Simulation summary

When a Ru-for-Zr substitution in monoclinic ZrO₂ (spin magnetic moments of 1 and 0 μB in charge states -3 and -4, respectively, metastable in charge state -4) is calculated with HSE (remark: one charge is never the lowest (negative U); it has rearranged away from the named sites; such energies were too low in their lab check), the vertical photoionization energy for electron emission from charge state -4 is 1.20 eV.
When a gain peak (mostly the bend of OH bonded to Si) in the infrared difference spectrum (after less before, reacting groups only, field normal to the surface, 20 cm-1 line width) of the step O-H* + SiMe2(NMe2)2 → O-SiMe2(NMe2)* + HNMe2 on α-cristobalite SiO2(101) with 4.9 single silanols per nm² (1.6 nm² cell) is calculated with r2SCAN+rVV10 (remark: such values missed their lab check in r2SCAN+rVV10; the product may have lower forms), the harmonic vibrational wavenumber ν̃ is 1279 cm^-1.
We ran r2SCAN + one-dimensional multiphonon theory with HSE06 coupling on a Sb-for-N substitution in β-Si₃N₄ (N site with Si coordination number 3 and average bond distance 1.74 Å, supercell moment 1 μB for charge +1, 0 μB for charge 0) (remark: it has rearranged away from the named sites; one charge is never the lowest (negative U); from an extrapolated curve; other routes probably dominate; such values missed their lab check badly, and real capture can be far faster) and found that its σ_p(T = 300 K) for direct multiphonon capture of a hole at a defect of charge 0 is 4.8e-18 cm².
We ran scalar-relativistic r2SCAN on a pair of neutral Al and Sn atoms in vacuum (lowest electronic state found, relative to the separated-atom limit) (remark: not checked against measurements; the basis may hold a barely bound electron too tightly) and found that its interatomic potential energy U(r) at r = 0.4 Å is 2314.8 eV.
We ran harmonic transition-state theory on rev-vdW-DF2 on the dissociation of adsorbed SiCl₃OH into adsorbed SiCl₂OH and adsorbed Cl on the Ru/Si-terminated (110) surface of CsCl-type RuSi (remark: this method missed its lab check on barriers) and found that its log10 of the rate constant of the forward reaction in s⁻¹ at 200 °C is 3.9, its log10 of the rate constant of the forward reaction in s⁻¹ at 300 °C is 5.3, its log10 of the rate constant of the forward reaction in s⁻¹ at 400 °C is 6.3, its base-10 logarithm of the per-site reverse rate constant in s⁻¹ at 300 °C and unit coverages is -2.4 and its log10 of the reaction probability per incident gas molecule at 300 °C is -7.3.
We ran a collision-limit estimate on ωB97M(2)//PBE0-D3(BJ) on the gas-phase reaction [AlHMe2]2 → 2 AlHMe2 (remark: not checked against measurements) and found that its upper-bound log10 k(p→∞) at 200 °C, with k in s⁻¹ is 3.8, its upper-bound log10 k(p→∞) at 300 °C, with k in s⁻¹ is 6.5 and its upper-bound log10 k(p→∞) at 400 °C, with k in s⁻¹ is 8.4.
We ran r2SCAN ΔSCF on r2SCAN+rVV10 geometries on a Cl atom (in Cl2P; bonded to P; accepting an H bond from O; one of 2 alike) of reacted PCl3 (split into Cl2P (on O) and HCl (with H from the slab, with no bond to the surface)) on surface-hydroxylated (0001) α-Al₂O₃ (areal density of bridging OH = 15.3 nm⁻²) (adsorbed at a surface density of 0.73 × 10¹⁴ per cm²) (remark: not checked against measurements; other products may be lower) and found that its Cl 2p3/2 binding energy shift relative to Cl bonded to P in gas-phase PCl₃ is -2.81 eV, its Cl 2p3/2 initial-state shift vs. P-bound Cl in PCl₃(g) is -1.71 eV and its electronic relaxation part of the chlorine 2p3/2 XPS shift, referenced to Cl attached to P in PCl₃ vapour is -1.10 eV.
We ran BEEF-vdW on rev-vdW-DF2 geometries on an ordered monolayer of the phosphonic acid C8H19O3P (R-PO(OH)2 → RPO3H* + ½ H2, R = octyl) on bare Au(111) (remark: this kind of calculation missed its lab check; without the herringbone reconstruction) and found that its molecular areal density of lowest energy per molecule (candidates 3.43, 3.92 and 4.58) is 3.43 molecules/nm².
We ran harmonic transition-state theory on RPBE//rev-vdW-DF2 on HCOOH(ads) → COOH(ads) + H(ads) on Mo(110) at an O precoverage of 6.2 nm⁻² (supercell area of 1.12 nm²) (remark: the barrier may be too high, as the path starts above the reactants' lowest state; the layer rearranges into a higher form than its reference, and a lower one may exist) and found that its base-10 logarithm of the per-site reverse rate constant in s⁻¹ at 300 °C and unit coverages is 5.6.
We ran RPBE on rescaled r2SCAN geometries on the Si-F pair (Si on Al's site and F off-centre on a vacant Al site) in Al (space group Fm-3m) (108-site supercell) (remark: the same calculation in r2SCAN missed its lab check on indium's pairs in Cu and Ag; takes r2SCAN's k-mesh correction, which is too large for this functional; may include binding to the vacancy beside F) and found that its binding energy E_b in the most energetically favorable arrangement identified (positive values indicate attraction) is 0.075 eV.
We ran optB88-vdW//rev-vdW-DF2 on the reaction N2H4* → NH2NH* + H* on Ni(111) (remark: not checked against measurements) and found that its energy change of the surface reaction, each species adsorbed on its own is -0.47 eV.
We ran transition-state theory with Eckart tunneling on CCSD(T)//ωB97X-D3(BJ) on the gas-phase ligand exchange MoO2F2 + SiH2Cl2 → MoH(O)2F + SiHCl2F (remark: not checked against measurements; its basis overbinds saddles with such heavy atoms, so the barrier is probably too low) and found that its log₁₀ of the rate coefficient in cm³ molecule⁻¹ s⁻¹ at 100 °C in the high-pressure limit is -23.7, its log₁₀ of the rate coefficient in cm³ molecule⁻¹ s⁻¹ at 200 °C in the high-pressure limit is -21.9, its log₁₀ of the rate coefficient in cm³ molecule⁻¹ s⁻¹ at 300 °C in the high-pressure limit is -20.7 and its log₁₀ of the rate coefficient in cm³ molecule⁻¹ s⁻¹ at 400 °C in the high-pressure limit is -19.8.